Computed values

At the LAK on r2SCAN geometries level, an O atom (neighbours Ga at 1.84 Å (which has 4 O), In at 2.09 Å (4 O), In at 2.17 Å (5 O); 3.3 Å from the defect) at an O vacancy holding one H (charge 0; as H on metal; the missing O was bonded to 2 In, 1 Ga and 1 Zn; nearest metals In at 2.1 Å, Zn at 2.2 Å, In at 2.3 Å, Ga at 3.2 Å and Ga at 3.4 Å) in InGaZnO<sub>4</sub> quenched into the amorphous state at 270 K ps⁻¹ (remark: not checked against measurements; a learned potential made the glass; it may ionize in a larger cell; this form is never the stable one in HSE06) shows a contact hyperfine parameter for O-17 of -109 MHz, a principal value of A(¹⁷O) with the smallest magnitude of -96.0 MHz, an oxygen-17 principal hyperfine parameter A of intermediate magnitude of -96.0 MHz and a ¹⁷O hyperfine principal value (largest in magnitude) of -136 MHz.